Formula, Functional, Depth of the first electron [eV], Relaxation energy of the first electron [eV], Binding energy [eV]
threefold vacancy beside Sc in HfO2 at Δμ(O) = −3 eV, "r²SCAN (Freysoldt)", 1.49, 1.06, 0.863